First-principles data

- MoC (P-6m2), gallium diffusing interstitially: PBEsol on r2SCAN geometries (remark: not checked against measurements) in-plane migration barrier, (001) plane 1.21 eV, upper bound on the barrier to 3D long-range migration, E_m 4.61 eV, highest saddle-point energy along the Ga diffusion path relative to bulk Ga 8.25 eV
- zinc blende BP (F-43m), Cr_B defect, q = -1, n_def = 1 × 10²⁰ cm⁻³, no scattering by free carriers: PBEsol (partly with r2SCAN force constants) + T-matrix and Boltzmann transport (remark: the same calculation in r2SCAN missed its lab check on dopants that give free carriers; from a small supercell, whose images affect the defect strongly) lattice thermal conductivity at room temperature with a boundary scattering length of 20 nm 25.0 W m-1 K-1, lattice thermal conductivity at room temperature with a boundary scattering length of 100 nm 52.8 W m-1 K-1, lattice thermal conductivity at room temperature with a boundary scattering length of 1000 nm 90.0 W m-1 K-1
- Ni diffusion along the Σ3(112)[1-10] symmetric tilt GB in fcc Al: PBEsol (remark: the same calculation in r2SCAN missed its lab check) E_m of the Ni–vacancy complex on Al sites, ∥ [1-10] 1.04 eV, E_m of the Ni–vacancy complex on Al sites, ∥ [11-1] 1.32 eV, E_m(Ni_i) along [1-10], interstitial or interstitialcy 0.73 eV
- gas-phase reaction between Si(CH3)4 and GeH2 yielding the insertion product CH3GeH2Si(CH3)2CH3: transition-state theory with Eckart tunneling on PW6B95-D3(BJ)//ωB97X-D3(BJ) (remark: the same calculation in ωB97M-V missed its lab check on rates; may be far slower at low pressure) log10(k_∞/cm³ molecule⁻¹ s⁻¹) at 100 °C -22.9, log10(k_∞/cm³ molecule⁻¹ s⁻¹) at 200 °C -21.0, log10(k_∞/cm³ molecule⁻¹ s⁻¹) at 300 °C -19.7, log10(k_∞/cm³ molecule⁻¹ s⁻¹) at 400 °C -18.8
- Sb substituting for Zr in amorphous Ru50Zr50, sample mean, one value per site: RPBE on r2SCAN geometries (remark: not checked against measurements; a learned potential made the glass; only 1 site gave a value; sites were chosen for an easy hop of the host's atom) attractive interaction energy with a neighbouring Zr vacancy (negative if repulsive) 0.26 eV, jump barrier into an adjacent zirconium vacancy 0.26 eV
- β-Ga2O3, C_i defect, charge +1, spin 1/2, about C1 symmetry, nucleus: Ga with 6 O at 1.91 to 2.10 Å, 2.76 Å from the atom with the most spin: PBEsol on HSE06 geometries (remark: this charge is never the stable one) C_Q(⁶⁹Ga) 14.4 MHz, spin-up minus spin-down electron count in the atom's Voronoi cell 0.011 electrons
- interstitial H in amorphous In-Sn oxide (In:Sn = 9:1), 153-atom sample no. 2, Fermi level at the conduction band minimum, against ½H2: HISS (remark: a learned potential made the glass; not checked against measurements) ΔE_f of the most stable configuration among the sites, q = +1 -1.28 eV, E_form at the most stable site (q = -1, hydride only for q = -1) 0.54 eV, formation energy E_f at the most favorable site for OH with two neighboring trapped electrons at charge -1 0.37 eV
- InP(110) slab, initially bare, with I surface coverage of 10.9 atoms per square nanometre, 1.47 nm^2 surface supercell: r2SCAN+rVV10 (remark: a rebuilt layer, which a real surface needn't reach; from a provisional projection) bond-averaged I-In ICOHP for added I atoms with In coordination number 2 -2.89 eV, ICOBI bond index of the I–In bonds, averaged over added I with In coordination number 2 0.53
- the third transition state in the aqueous cleavage of the Ga-As bond of Ga(OH)2(H2O)-AsH2 (a cluster model of GaAs) by HF, no further explicit waters, etchant at 1 mol/L, a path on which the metal first binds the new group; at this point: Ga-As breaks: B3LYP-D4/C-PCM (remark: the vibrations don't confirm a saddle) Ga(central)–As(leaving) bond length 3.472 Å, modulus of the imaginary frequency ω_i 20 cm-1
- tantalum on the Ni sublattice at the Σ3 (111)[1-10] symmetric tilt grain boundary in NiAl with the CsCl structure, solute coverage of 1.76 nm⁻²: r²SCAN (remark: not checked against measurements) minimum E_seg with respect to an equivalent bulk NiAl site (negative if bound) -0.72 eV
- diamond-cubic Ge (Fd-3m), Bi on Ge's site next to N on Ge's site, at the measured lattice, charge 0, C3v symmetry: HSE06 average N–Ge bond length (3 bonds of the defect N, 64-site supercell, single k-point) 1.952 Å
- Sn at the coincidence boundary between W (001) and TiN (001), on the most open W position, 1 solute per 0.80 nm², 8:9 surface-cell ratio, 45° in-plane rotation, TiN under -0.2% and -0.2% strain: r²SCAN (remark: not checked against measurements; an idealized interface, with no sites tried inside the TiN) solute segregation energy, referenced to a substitutional site in bulk W (negative values favour segregation) -0.49 eV